Simulation summary

Compound & Symmetry & System & Method & Remark & Result \\
\hline
adsorbed CH2CHCH on Mo(110) with preadsorbed O at 9.1 atoms/nm² & - & supercell area of 1.75 nm² & r2SCAN+rVV10//rev-vdW-DF2 & the same calculation in rev-vdW-DF2 missed its lab check on clean surfaces; the clean surface's cell may differ in width & adsorption energy difference from the bare surface (positive if weaker) 1.11 eV \\
gaseous C3F3⁻ & - & singlet, anion of: trifluoropropargyl radical & ωB97X-D3(BJ) & - & zero point energy (ZPE) 0.546 eV; harmonic frequency of the softest vibrational mode 104 cm⁻¹; highest vibrational frequency in the harmonic approximation 1995 cm⁻¹ \\
N at the coincidence-type interphase boundary between (111)-oriented Cu and (0001)-oriented, Ta-terminated trigonal Ta2N & - & areal solute density 1/0.72 nm⁻², commensurate 13:9 surface cells, θ = 13.9°, ε(Ta2N) = -1.2%, -1.2% & r2SCAN & not checked against measurements; an idealized interface, with no sites tried inside the Ta2N; the conductor would break within itself first & E_FS^seg, bulk Cu interstitial site to Ta2N fracture surface (negative if bound) -4.45 eV \\
one added water molecule (whole or as two hydroxyls) in amorphous In-Ga-Zn oxide (In:Ga:Zn = 2:1:3) & - & at a site beside a void where it rests at charge 0 as two hydroxyls, with O bonded to Zn at 1.92 Å, Zn at 2.01 Å, In at 2.25 Å, and O bonded to Zn at 1.92 Å, Zn at 2.06 Å, Zn at 2.20 Å, Fermi level at the conduction band minimum, against water vapour & HISS & a learned potential made the glass; not checked against measurements, and a related check on crystals missed; without dispersion; one site in one model & energy of formation for charge state 0 -0.84 eV \\
Si–Si bond rupture in aqueous medium with F⁻ as the etching species (silicon represented by the cluster Si(SiH3)2(OH)–SiH3) & - & plus 2 explicit H2O, etchant conc. 1 M, proceeding associatively & r2SCAN-D4/SMD//B3LYP-D4 & this method missed its lab check; the change with temperature is unreliable & decadic logarithm of the Eyring–Polanyi rate per bond in s⁻¹ at 80 °C with etchant at 1 mol dm⁻³ 4.4 \\
Si(100)-(2×1):H with one H per dimer atom & - & reaction Si-H* + MoCl5 → Si-Cl* + MoHCl4 at a full inhibitor layer of butylphosphonic acid (bound by BuPO3H2 + H* → PC4H10O3* + H2; 5.1 per nm²), less one molecule per cell,, surface cell area 1.18 nm², p = 10 Pa & transition-state theory on optB88-vdW//r2SCAN+rVV10 & not checked against measurements; a structure isn't fully relaxed; from a constrained structure, not a true saddle; with estimated vibrations & decadic logarithm of the rate coefficient in s⁻¹ for reaction out of the adsorbed state at 400 °C -4.9 \\
wurtzite ZnO & P63mc & interstitial Cu, charge +1 & HSE06 (partly with r2SCAN force constants) + T-matrix & not checked against measurements; the defect's scattering is probably a little low; a weak resonance can come from the cell's size & resonance frequency for phonon scattering 2.0 THz \\
monoclinic (P21/c) ZrO2 with Gd on 6.25% of the cation sites and Ta on 6.25% of the cation sites & - & stress-free, one quasi-random Zr28Gd2Ta2O64 cell & HSE06 & not checked against measurements & smallest of the three pseudocubic lattice parameters 5.163 Å; second-longest pseudocubic lattice parameter 5.208 Å; longest pseudocubic lattice constant 5.338 Å \\
a-In–Ga–Zn–O with cation ratio In:Ga:Zn = 2:2:1 & - & O atom (bonded to 3 In and 1 Ga at 1.84 to 2.27 Å), melt-quench model no. 8, without defects & r2SCAN & such values missed their lab check; a learned potential made the glass & C_Q(¹⁷O) -2.65 MHz; η (EFG) 0.34 \\
perovskite-phase LaScO3 & - & (001) epitaxial film at a biaxial misfit strain of +1%, P21/m phase, pseudocubic axes chosen so that a ≤ b & PBEsol & the same calculation in r2SCAN+rVV10 missed its lab check; r2SCAN+rVV10 missed a lab check of how strain shifts anatase's soft mode & ω_soft (E ∥ a) 151 cm⁻¹; soft-mode frequency ω_s in the b direction 129 cm⁻¹; soft-mode frequency along the c axis 151 cm⁻¹; soft-mode fraction of the ionic dielectric tensor component ε_ion,aa 0.35; ratio of the soft-mode dielectric strength to the ionic permittivity along b 0.59; soft-mode share of the c-axis lattice permittivity 0.26 \\
oxygen vacancy, low-density amorphous InGaZnO4, 5.53 g/cc & - & 168-atom cell, configuration 4 & DD-PBE0 + transition-state theory with r2SCAN prefactors & a learned potential made the glass; not checked against measurements; the highest saddle's energy is only estimated; corrected for the glass's own relaxation & E_a of defect diffusion in charge state +2, 100–400 °C 1.23 eV; log10 D_0 (cm²/s), q = +2, 100–400 °C -1.3 \\
gaseous CoMe⁺ & - & cation of: methylcobalt & ωB97M-V//ωB97X-D3(BJ) & - & spin multiplicity of the ground state 4 \\
hydroxylated monoclinic HfO2(-111), with 2.3 terminal OH and 2.3 bridging OH per nm² & - & C atom (bonded to 2 H, O and C) of intact adsorbed EtOH, coverage 0.76 per nm² & r2SCAN ΔSCF on r2SCAN+rVV10 geometries & not checked against measurements & core-level C 1s binding-energy shift (relative to C bonded to 2 H, O and C in gaseous EtOH) -0.82 eV; initial-state part of the C 1s shift (relative to C bonded to 2 H, O and C in gaseous EtOH) 0.58 eV; final-state (screening) part of the C 1s shift (relative to C bonded to 2 H, O and C in gaseous EtOH) -1.40 eV \\
orthorhombic Pca2₁ ZrO2 & - & coherently strained (111) film, -1% biaxial, single ferroelectric domain, 1-axis long, 3-axis parallel to the fluorite-referenced polarization & r2SCAN+rVV10 & not checked against measurements & C44 90 GPa; C55 96 GPa; C66 133 GPa \\
Rh adatom on the mixed Al/Rh-terminated RhAl(211) surface (CsCl structure) & - & ideal bulk-truncated surface & r2SCAN & this method missed its lab check on pure metals' adatoms; a lower path may exist; uses lower magnetic states in which it wasn't relaxed; this ideal face wouldn't be stable in equilibrium & energy barrier to migration at right angles to [01-1] 2.30 eV; effective diffusion barrier across [01-1], formation energy plus migration barrier, stoichiometric crystal at 300 °C 3.45 eV \\
F interstitial at the Σ3 (111)[1-10] symmetric tilt grain boundary in CsCl-type IrAl & - & one solute per 0.62 nm² of boundary area & RPBE & not checked against measurements; the fracture surfaces are metastable & Rice-Wang ΔW_sep per solute, most favorable free-surface site on either side of the fracture (< 0 embrittling) -3.13 eV \\
electron-attachment-induced SH loss from gas-phase YCl2(SH) giving YCl2⁻ & - & - & CCSD(T)//ωB97X-D3(BJ) & not checked against measurements & thermodynamic energy threshold E_thr at 0 K 2.39 eV \\
dissociation step *CH2C(O)CHN(CH2)CH2O → *CH2NCHC(CH2)O + *HCHO on the (111) facet of Cu & - & - & harmonic transition-state theory on r2SCAN+rVV10//rev-vdW-DF2 & the same calculation in rev-vdW-DF2 missed its lab check on barriers & base-10 logarithm of the forward reaction rate constant in s⁻¹ at 200 °C 3.1; base-10 logarithm of the forward reaction rate constant in s⁻¹ at 300 °C 5.0; base-10 logarithm of the forward reaction rate constant in s⁻¹ at 400 °C 6.4; log10 k_b (s⁻¹ per site, unit coverages) at 300 °C 8.5 \\
amorphous Ga-Zn oxide (Ga:Zn = 1:1) & - & Zn atom (bonded to 4 O; 3.28 Å from the defect) at interstitial H (charge -1; as a hydroxyl; nearest metals Zn at 2.3 Å, Ga at 2.3 Å, Ga at 2.5 Å, Ga at 3.2 Å and Zn at 3.3 Å) & r2SCAN & not checked against measurements; a learned potential made the glass; it may ionize in a larger cell; metals trap two of the electrons, and in HSE06 such forms are almost never as stable as charge +1; includes a lasting rearrangement of the glass; without the cell's charged background, about 0.2 eV higher per unit of positive charge; with the core hole its sign may differ & initial-state Zn 1s core-level binding energy shift relative to the Zn average in the defect-free film -1.08 eV; Zn 1s binding energy shift in the initial-state approximation, relative to the same atom without the defect 0.06 eV \\
α-cristobalite SiO2(101) with 4.9 Si-CH3 per nm² & - & band of the Si-C stretch of CH3 bonded to Si (mixed with the motion of the slab's own bonds; 8 modes per cell), 1.6 nm² surface cell & r2SCAN+rVV10 & not checked against measurements; less sure, as it couples to atoms that were held & infrared band strength per cell for out-of-plane polarisation 120 km/mol \\
clean W(110) surface & - & reaction Ru(tmm)(CO)3 → C7H5O3Ru* + H* (by C-H scission; Ru(tmm)(CO)3 = tricarbonyl(trimethylenemethane)ruthenium) at a full inhibitor layer of butanethiol (bound by BuSH → C4H9* + S* + ½ H2; 2.7 per nm²), less one molecule per cell,, surface cell area 1.48 nm² & r2SCAN+rVV10 & other bonds change too; the inhibitors move aside, over an unknown barrier & Bader charge of the reacting C atom at the transition state -0.64 e; Bader charge of the reacting H atom at the transition state -0.22 e \\
AlN & No. 186 & substitutional Si solute on the Al site at the (0001) deformation fault (I2), charge state +1 & HSE06 on r2SCAN geometries & not checked against measurements & dopant segregation energy at the site closest to the fault plane, taken from the side of the polar fault with the lower dopant energy, negative values meaning segregation is favored 0.285 eV; dopant segregation energy at the most favorable site near the fault, taken from the side of the polar fault with the lower dopant energy, negative values meaning segregation is favored 0.005 eV \\
the reaction Zr(CH3NCH2)(N(CH3)2)3* → Zr(N(CH3)2)3* + CH3NCH2* on Si-terminated ZrSi2(021) (axes c < a < b) & - & - & r2SCAN+rVV10//rev-vdW-DF2 & this method puts whole depositions too far uphill & reaction energy relative to isolated adsorbed species, without coadsorbate interactions 0.13 eV \\
Pd2Si & No. 189 & - & r2SCAN & - & clamped-ion B under isotropic strain 197 GPa \\